- Ta2Mn3Al [P4/mmm, no. 123], biaxially strained by -3.6% in the (110) plane, cell otherwise fixed: GGA-PBEsol computed E_g 0.00 eV
- Ge8Bi2AsP3 [Pm, no. 6]: GGA-PBEsol mean atomic volume 20.2 Å³ per atom
- MgTi2O4 [Fd-3m], -1.2% uniaxial strain along [111]: BEEF-vdW density of states within about 0.4 eV of the Fermi energy 0.622 states/eV per atom
- Cd2Pb3O8 [C2/m, no. 12]: SCAN+rVV10 (remark: doubtful: it includes the strain energy of another functional's geometry) E_form -1.04 eV per atom
- double perovskite Ba2ZnMoO6: PET-OMAD-S (machine-learned potential) bulk modulus B 133 GPa
- Ga2SbP2As [Pmm2, no. 25], lattice fixed to that of Ga2AlP2As: r2SCAN meta-GGA computed E_g 0.00 eV
- Al2TeSe, atomically thin sheet: HSEsol computed E_g (direct) 2.745 eV
- SrCu2GeSe4 [P3_221, no. 154]: GGA-PBEsol mean atomic volume 23.5 Å³ per atom
- Zr5Mn3 [P4/mmm]: GGA-PBEsol lattice parameter along the a axis 3.175 angstrom, cell parameter along the c axis 13.55 angstrom, theoretical density 7.550 g/cm^3, mean NN distance 2.699 angstrom
- In4SnC2Se [P-6m2]: r2SCAN meta-GGA mean atomic volume 19.1 Å³ per atom
- beta-NbPt3, -3.6% (010) biaxial strain: AM05 density of states within about 0.4 eV of the Fermi energy 0.534 states/eV per atom
- Rb2LaReN4 [I-4], at 1 GPa: GGA-PBEsol computed E_g 1.91 eV